Calculated properties

According to r2SCAN meta-GGA, Zr2TiPt4Sb4 (space group I-42m) (remark: signs depend on the cell's orientation) has a lattice contribution to the linear electro-optic coefficient r$_{41}$ of -0.50 pm/V and a lattice contribution to the linear electro-optic coefficient r$_{63}$ of -0.57 pm/V.
According to r2SCAN meta-GGA, ordered Ga$_{0.5}$Al$_{0.5}$As$_{0.5}$P$_{0.5}$ (space group R3m) (remark: signs depend on the cell's orientation) has a lattice contribution to the linear electro-optic coefficient r$_{22}$ of 0.54 pm/V, a lattice contribution to the linear electro-optic coefficient r$_{33}$ of -0.68 pm/V, a lattice contribution to the linear electro-optic coefficient r$_{13}$ of 0.28 pm/V and a lattice contribution to the linear electro-optic coefficient r$_{51}$ of 0.37 pm/V.
At the r2SCAN meta-GGA level, YAlCO (space group P6$_3$mc) (remark: signs depend on the cell's orientation) shows a lattice contribution to the linear electro-optic coefficient r$_{33}$ of 4.55 pm/V, a lattice contribution to the linear electro-optic coefficient r$_{51}$ of -0.66 pm/V and a lattice contribution to the linear electro-optic coefficient r$_{13}$ of 0.07 pm/V.
At the r2SCAN meta-GGA level, beta-B2O3 (space group Cmc21) (remark: signs depend on the cell's orientation) shows a lattice contribution to the linear electro-optic coefficient r$_{13}$ of 0.09 pm/V, a lattice contribution to the linear electro-optic coefficient r$_{33}$ of 0.08 pm/V, a lattice contribution to the linear electro-optic coefficient r$_{51}$ of 0.00 pm/V, a lattice contribution to the linear electro-optic coefficient r$_{23}$ of -0.11 pm/V and a lattice contribution to the linear electro-optic coefficient r$_{42}$ of -0.11 pm/V.
According to r2SCAN meta-GGA, CsZn2(BO3)Cl2 (space group R32) (remark: signs depend on the cell's orientation) has a lattice contribution to the linear electro-optic coefficient r$_{11}$ of -0.10 pm/V and a lattice contribution to the linear electro-optic coefficient r$_{41}$ of 0.04 pm/V.
At the r2SCAN meta-GGA level, Ba$_2$(NO$_3$)(OH)$_3$ (space group P$\bar{6}$2m) (remark: signs depend on the cell's orientation) shows a lattice contribution to the linear electro-optic coefficient r$_{11}$ of -0.35 pm/V.
At the r²SCAN and r²SCAN+rVV10 level, ZnSiSb2 (space group I-42d) (remark: signs depend on the cell's orientation) shows a lattice contribution to the linear electro-optic coefficient r$_{63}$ of 0.41 pm/V and a lattice contribution to the linear electro-optic coefficient r$_{41}$ of 0.60 pm/V.
At the r2SCAN meta-GGA level, Li$_2$Ga$_2$GeS$_6$ (space group Fdd2) (remark: signs depend on the cell's orientation) shows a lattice contribution to the linear electro-optic coefficient r$_{51}$ of -0.58 pm/V, a lattice contribution to the linear electro-optic coefficient r$_{33}$ of 0.73 pm/V, a lattice contribution to the linear electro-optic coefficient r$_{13}$ of 0.55 pm/V, a lattice contribution to the linear electro-optic coefficient r$_{23}$ of -0.16 pm/V and a lattice contribution to the linear electro-optic coefficient r$_{42}$ of -0.26 pm/V.
At the r2SCAN meta-GGA level, CaAlAsO (space group P63mc) (remark: signs depend on the cell's orientation) shows a lattice contribution to the linear electro-optic coefficient r$_{13}$ of 1.17 pm/V, a lattice contribution to the linear electro-optic coefficient r$_{51}$ of 0.76 pm/V and a lattice contribution to the linear electro-optic coefficient r$_{33}$ of -0.58 pm/V.
According to r²SCAN and r²SCAN+rVV10, C$_6$H$_6$CaCl$_2$N$_2$O (space group Pc) (remark: signs depend on the cell's orientation) has a lattice contribution to the linear electro-optic coefficient r$_{33}$ of -0.68 pm/V, a lattice contribution to the linear electro-optic coefficient r$_{62}$ of -0.40 pm/V, a lattice contribution to the linear electro-optic coefficient r$_{31}$ of 0.08 pm/V, a lattice contribution to the linear electro-optic coefficient r$_{53}$ of 0.12 pm/V, a lattice contribution to the linear electro-optic coefficient r$_{42}$ of 0.00 pm/V and a lattice contribution to the linear electro-optic coefficient r$_{51}$ of -0.18 pm/V.
At the r²SCAN and r²SCAN+rVV10 level, Ag2Al2TeSe3 (space group C2) (remark: signs depend on the cell's orientation) shows a lattice contribution to the linear electro-optic coefficient r$_{32}$ of 0.90 pm/V, a lattice contribution to the linear electro-optic coefficient r$_{43}$ of 0.73 pm/V, a lattice contribution to the linear electro-optic coefficient r$_{52}$ of 0.54 pm/V, a lattice contribution to the linear electro-optic coefficient r$_{63}$ of 0.44 pm/V, a lattice contribution to the linear electro-optic coefficient r$_{12}$ of -0.77 pm/V and a lattice contribution to the linear electro-optic coefficient r$_{41}$ of 0.36 pm/V.
According to r²SCAN and r²SCAN+rVV10, the gallium aluminum selenide GaAlSe$_3$ (space group Cmc2$_1$) (remark: signs depend on the cell's orientation) has a lattice contribution to the linear electro-optic coefficient r$_{33}$ of -0.81 pm/V, a lattice contribution to the linear electro-optic coefficient r$_{23}$ of 0.67 pm/V, a lattice contribution to the linear electro-optic coefficient r$_{42}$ of -0.01 pm/V, a lattice contribution to the linear electro-optic coefficient r$_{13}$ of -0.07 pm/V and a lattice contribution to the linear electro-optic coefficient r$_{51}$ of -0.13 pm/V.
According to r²SCAN and r²SCAN+rVV10, the barium yttrium indium selenide Ba$_2$YInSe$_5$ (space group Cmc2$_1$) (remark: signs depend on the cell's orientation) has a lattice contribution to the linear electro-optic coefficient r$_{51}$ of 0.32 pm/V, a lattice contribution to the linear electro-optic coefficient r$_{13}$ of 0.38 pm/V, a lattice contribution to the linear electro-optic coefficient r$_{23}$ of -0.73 pm/V, a lattice contribution to the linear electro-optic coefficient r$_{42}$ of -0.62 pm/V and a lattice contribution to the linear electro-optic coefficient r$_{33}$ of 0.00 pm/V.
At the r²SCAN and r²SCAN+rVV10 level, the gallium sulfide Ga$_2$S$_3$ (space group Cm) (remark: signs depend on the cell's orientation) shows a lattice contribution to the linear electro-optic coefficient r$_{62}$ of -0.56 pm/V, a lattice contribution to the linear electro-optic coefficient r$_{42}$ of -1.03 pm/V, a lattice contribution to the linear electro-optic coefficient r$_{31}$ of 0.33 pm/V, a lattice contribution to the linear electro-optic coefficient r$_{53}$ of 0.22 pm/V, a lattice contribution to the linear electro-optic coefficient r$_{13}$ of -0.44 pm/V and a lattice contribution to the linear electro-optic coefficient r$_{33}$ of -0.24 pm/V.
According to r²SCAN and r²SCAN+rVV10, ordered Cd$_{0.5}$Zn$_{0.5}$Se (space group Pmn2$_1$) (remark: signs depend on the cell's orientation) has a lattice contribution to the linear electro-optic coefficient r$_{33}$ of 0.48 pm/V, a lattice contribution to the linear electro-optic coefficient r$_{13}$ of -0.42 pm/V, a lattice contribution to the linear electro-optic coefficient r$_{23}$ of -0.39 pm/V, a lattice contribution to the linear electro-optic coefficient r$_{51}$ of -0.33 pm/V and a lattice contribution to the linear electro-optic coefficient r$_{42}$ of -0.26 pm/V.
According to r2SCAN meta-GGA, NaCaBe$_2$(BO$_3$)$_2$F (space group Cc) (remark: signs depend on the cell's orientation) has a lattice contribution to the linear electro-optic coefficient r$_{42}$ of -0.56 pm/V, a lattice contribution to the linear electro-optic coefficient r$_{13}$ of 0.47 pm/V, a lattice contribution to the linear electro-optic coefficient r$_{11}$ of -0.39 pm/V, a lattice contribution to the linear electro-optic coefficient r$_{23}$ of -0.43 pm/V, a lattice contribution to the linear electro-optic coefficient r$_{62}$ of -0.41 pm/V and a lattice contribution to the linear electro-optic coefficient r$_{51}$ of 0.26 pm/V.